First-principles data

O vacancy near the interface of a SiO₂ layer on the polar faces of GaN, 3.0 Å into the amorphous SiO2 from interface 1, the Ga face, (0001), of GaN against SiO2, total charge +1, reaction: Si-H-Si → Si-Si + H on a nearby anion by HISS + transition-state theory with a kT/h prefactor (remark: one path at one site in one model; the products have a lower arrangement; not checked against measurements) -> log10 of the zero-point-corrected reverse rate per second (at 125 °C) -8.3, log10 of the zero-point-corrected reverse rate per second (at 400 °C) 0.6